Calculated properties

r2SCAN meta-GGA predicts that YSc2AuN (space group P4/mmm) has a reflectance at 450 nm of 39 %, a reflectance at 550 nm of 42 %, a reflectance at 633 nm of 41 % and a reflectance at 650 nm of 41 %.
r2SCAN meta-GGA predicts that strontium rhodium boride (SrRh12B6) (space group R-3m, #166) has a reflectance at 450 nm of 55 %, a reflectance at 550 nm of 56 %, a reflectance at 633 nm of 60 % and a reflectance at 650 nm of 61 %.
r2SCAN meta-GGA predicts that Ta4ZnSi (space group I422) has a reflectance at 450 nm of 52 %, a reflectance at 550 nm of 51 %, a reflectance at 633 nm of 52 % and a reflectance at 650 nm of 52 %.
r2SCAN meta-GGA gives intermetallic MnRhSn (space group P63/mmc, #194) a reflectance at 450 nm of 42 %, a reflectance at 550 nm of 48 %, a reflectance at 633 nm of 52 % and a reflectance at 650 nm of 53 %.
r2SCAN meta-GGA predicts that intermetallic Pd4AgZn5 (space group P4/mmm, #123) has a reflectance at 450 nm of 46 %, a reflectance at 550 nm of 60 %, a reflectance at 633 nm of 71 % and a reflectance at 650 nm of 73 %.
r2SCAN meta-GGA predicts that intermetallic TaRuRhIr (space group Pmmm, #47) has a reflectance at 450 nm of 62 %, a reflectance at 550 nm of 58 %, a reflectance at 633 nm of 54 % and a reflectance at 650 nm of 53 %.
r2SCAN meta-GGA gives barium bismuth oxide (BaBiO3) (space group C2/m, #12) a reflectance at 450 nm of 12 %, a reflectance at 550 nm of 14 %, a reflectance at 633 nm of 25 % and a reflectance at 650 nm of 24 %.
r2SCAN meta-GGA predicts that Hf3ZrCo2 (space group Pmc21) has a reflectance at 450 nm of 53 %, a reflectance at 550 nm of 50 %, a reflectance at 633 nm of 51 % and a reflectance at 650 nm of 52 %.
r2SCAN meta-GGA gives intermetallic FeAl2 (space group Cmcm, #63) a reflectance at 450 nm of 50 %, a reflectance at 550 nm of 49 %, a reflectance at 633 nm of 49 % and a reflectance at 650 nm of 49 %.
r2SCAN meta-GGA gives hcp Al (space group P63/mmc) a reflectance at 450 nm of 94 %, a reflectance at 550 nm of 94 %, a reflectance at 633 nm of 93 % and a reflectance at 650 nm of 93 %.
r2SCAN+rVV10 predicts that lanthanum technetium chloride (La2Tc2Cl) (space group P63/mmc, #194) has a reflectance at 450 nm of 42 %, a reflectance at 550 nm of 45 %, a reflectance at 633 nm of 44 % and a reflectance at 650 nm of 47 %.
r2SCAN meta-GGA predicts that intermetallic Nb2W3Mo4 (space group P-3m1, #164) has a reflectance at 450 nm of 57 %, a reflectance at 550 nm of 56 %, a reflectance at 633 nm of 60 % and a reflectance at 650 nm of 60 %.
r2SCAN meta-GGA predicts that yttrium magnesium rhodium arsenide (Y2MgRh4As3) (space group P-4m2, #115) has a reflectance at 450 nm of 45 %, a reflectance at 550 nm of 46 %, a reflectance at 633 nm of 44 % and a reflectance at 650 nm of 44 %.
r2SCAN meta-GGA predicts that Nb2IrPd (space group P4/mmm) has a reflectance at 450 nm of 57 %, a reflectance at 550 nm of 65 %, a reflectance at 633 nm of 63 % and a reflectance at 650 nm of 62 %.
r2SCAN meta-GGA predicts that intermetallic Sr2Pd2Ag3 (space group C2/m, #12) has a reflectance at 450 nm of 44 %, a reflectance at 550 nm of 47 %, a reflectance at 633 nm of 52 % and a reflectance at 650 nm of 52 %.
r2SCAN meta-GGA predicts that silver tin antimonide (Ag2SnSb) (space group C2/m, #12) has a reflectance at 450 nm of 64 %, a reflectance at 550 nm of 66 %, a reflectance at 633 nm of 67 % and a reflectance at 650 nm of 67 %.
r2SCAN meta-GGA predicts that intermetallic Cu6AuZn5 (space group Immm, #71) has a reflectance at 450 nm of 46 %, a reflectance at 550 nm of 80 %, a reflectance at 633 nm of 93 % and a reflectance at 650 nm of 93 %.
r2SCAN meta-GGA gives Sr2ZnAl4Si3 (space group P-4m2) a reflectance at 450 nm of 57 %, a reflectance at 550 nm of 55 %, a reflectance at 633 nm of 54 % and a reflectance at 650 nm of 54 %.
r2SCAN meta-GGA gives intermetallic Ca2Ag2Ga (space group C2/m, #12) a reflectance at 450 nm of 62 %, a reflectance at 550 nm of 66 %, a reflectance at 633 nm of 65 % and a reflectance at 650 nm of 65 %.
r2SCAN meta-GGA gives intermetallic Y2Fe3Ru (space group P63/mmc, #194) a reflectance at 450 nm of 52 %, a reflectance at 550 nm of 54 %, a reflectance at 633 nm of 56 % and a reflectance at 650 nm of 57 %.
r2SCAN meta-GGA predicts that Ca2NiRuSn4 (space group Amm2) has a reflectance at 450 nm of 46 %, a reflectance at 550 nm of 47 %, a reflectance at 633 nm of 44 % and a reflectance at 650 nm of 44 %.
r2SCAN meta-GGA predicts that tantalum niobium germanide (Ta2NbGe6) (space group C222, #21) has a reflectance at 450 nm of 56 %, a reflectance at 550 nm of 58 %, a reflectance at 633 nm of 56 % and a reflectance at 650 nm of 55 %.
r2SCAN meta-GGA gives intermetallic HfPdZnIn (space group F-43m, #216) a reflectance at 450 nm of 41 %, a reflectance at 550 nm of 45 %, a reflectance at 633 nm of 51 % and a reflectance at 650 nm of 51 %.
r2SCAN meta-GGA gives intermetallic CaMg11Pd (space group C2/m, #12) a reflectance at 450 nm of 78 %, a reflectance at 550 nm of 79 %, a reflectance at 633 nm of 79 % and a reflectance at 650 nm of 79 %.